formula & space group & case & method & result \\
\hline
Al₂SbI & P6̄m2, hexagonal & - & rev-vdW-DF2 & density 3.780 g/cm³; mean distance to the nearest neighbour 2.813 Å; lattice constant a 3.946 Å; lattice constant c 19.72 Å; mean distance from the Al site to its first shell of neighbours 2.808 Å \\
CeLaZn4 & Imm2 & +0.75% biaxial strain in the (001) plane & DFT (PBEsol) & calculated band gap 0.0 eV \\
In₄AlGaAs₄Sb₂ & P3m1, trigonal & -1.6% uniaxial strain along [1-100] & PET-OMAD-S (machine-learned potential) & energy relative to the unstrained cell 1.602 meV/atom; uniaxial stress, positive in tension -1.115 GPa \\
ordered Cd₀.₅Zn₀.₅Te & P4̄m2, tetragonal & +1.2% biaxial strain in the (110) plane & PBE0@PBE & calculated band gap 2.3 eV \\